Simulation summary

Crystal	Symmetry	Theory	Result
rhombohedral CdAlAsS	R3m	MACE-MPA-0+D3(BJ) (machine-learned potential)	softest optical mode frequency at q = 0 (negative if unstable) 54.85 cm^-1
SnPbGe2Te6	P312	LDA	bulk modulus B 31 GPa